{"compound": "Tl₂BeCl₄", "space_group": "Pnma, no. 62", "method": "r²SCAN+rVV10", "calculated bandgap energy [eV]": 4.42}
{"compound": "LiNbS2", "space_group": "R3m", "method": "HSE06", "calculated bandgap energy [eV]": 1.19}
{"compound": "matlockite-type barium fluoroiodide", "method": "r²SCAN+rVV10", "calculated bandgap energy [eV]": 4.40}
{"compound": "SrMgH4", "space_group": "Cmc21", "method": "G0W0 with spin-orbit coupling", "calculated bandgap energy [eV]": 4.91}
{"compound": "Rb₂InCrI₆", "space_group": "P1̄, no. 2", "method": "r²SCAN", "calculated bandgap energy [eV]": 0.67}
{"compound": "GaGe2P", "space_group": "R3m", "method": "an optimally tuned hybrid with spin-orbit coupling", "calculated bandgap energy [eV]": 1.09}
{"compound": "Ga₂S₃ (gallium(III) sulfide)", "space_group": "C2/m, no. 12", "system": "spin polarisation off", "method": "r²SCAN+rVV10", "calculated bandgap energy [eV]": 2.43, "measured": "Ga2S3 (Cc): band gap 3.4 eV"}
{"compound": "BeCN₂", "space_group": "Pc, no. 7", "method": "r²SCAN+rVV10", "calculated bandgap energy [eV]": 2.32}